* Ca<sub>3</sub>Zn<sub>4</sub> in Immm, orthorhombic: HSE06 D(E) averaged from about 0.2 eV below to about 0.2 eV above E<sub>F</sub> 0.607 states/eV per atom